DFT results

Compound	Symmetry	Case	Method	Computed band gap [eV]	experimental value
CuGaS₁.₅Se₀.₅	I4̄2d	randomly substituted solid solution	HSE	1.93	undoped CuGaS1.5Se0.5 (alloy, I-42d): optical gap = 2.14 eV (temperature not clearly stated, probably 77 K, absorption)